Calculated properties

| crystal | space group | theory | V/N [A^3/atom] |
|---|---|---|---|
| Al3W2V | P4/mmm | r2SCAN | 15 |
| Ag2InGaTe4 | I-42m | HSE06 | 32 |